Calculated properties

| Formula | Theory | Remark | Thermochemical threshold Eth(0 K) [eV] |
|---|---|---|---|
| gas-phase dissociative ionization e⁻ + Nb(NtBu)Br2 → Nb(NtBu)Br + Br⁺ + 2 e⁻ | r2SCAN-D4//ωB97X-D3(BJ) | not checked against measurements | 16.18 |